First-principles data

compound & space group & functional & remark & E$_{mix}$ (ref. SrIrGe$_3$ and SrIrSi$_3$, both I4mm) [meV per atom] \\
\hline
Sr2Ir2Si5Ge & Amm2 & rMS-RPBEl & doubtful: it includes the strain energy of another functional's geometry & -4.657 \\